Calculated properties

Calculations on KCaPbNbO6 (space group F-43m) with MACE-MPA-0 (machine-learned potential) (remark: without LO-TO splitting) yield a highest zone-center phonon of 788 cm⁻¹.
With WC, we obtain for L12 Ag3Au (space group Pm-3m, cubic) (remark: without LO-TO splitting) a highest zone-center phonon of 188 cm⁻¹.
Calculations on ordered Mg0.5Zn0.5S0.5Se0.5 (space group R3m, rhombohedral) with GGA-PBEsol (remark: without LO-TO splitting) yield a highest zone-center phonon of 345 cm⁻¹.
With PET-OMat-S (machine-learned potential), we obtain for zhangpeishanite (BaFCl) (remark: without LO-TO splitting) a highest zone-center phonon of 270 cm⁻¹.